Computed values

We ran rev-vdW-DF2 on the band of the bend of OH bonded to Si (mixed with the bend of OH bonded to B; one mode per cell) at the reacting site after the step B-O-H* + Hf(NMe2)4 → B-O-Hf(NMe2)3* + HNMe2 (earlier: BCl3 binds at O-H and loses Cl as HCl, then H2O replaces the grafted group's Cl with OH, releasing HCl (twice)) on Q³ α-cristobalite SiO2(101) surface (4.9 SiOH nm⁻²) (simulation cell of 1.6 nm²) (remark: not checked against measurements; the product may have lower forms) and found that its infrared intensity (per cell, field normal to the surface) is 79 km/mol.
When the band of the symmetric C-H stretch of CH3 bonded to N (2 modes per cell) at the reacting site after the step SiMe2(NMe2)2 → SiMe2(NMe2)* + NMe2* on bare α-Al2O3(0001) (1.4 nm² cell) is calculated with DFT (PBEsol) (remark: not checked against measurements; other bonds also changed, which the equation doesn't show; the product may have lower forms), the infrared intensity (per cell, field normal to the surface) is 19 km/mol.